Simulation summary

Task: estimate the PBEsol+DMFT at 600 K with a fixed double counting, paramagnetic result for tetragonal B₂Mg₂NiRh₅ (#127) (double counting: fixed, kelvin: 600).
Answer: linear specific-heat coefficient γ (DMFT, per f.u.) 42.8 mJ/(mol K²)

Q: What does PBEsol+DMFT at 600 K with a fixed double counting, paramagnetic give for MgNiRh2B (P4/mbm) (double counting: fixed, kelvin: 600)?
A: The linear specific-heat coefficient γ (DMFT, per f.u.) is 19.3 mJ/(mol K²).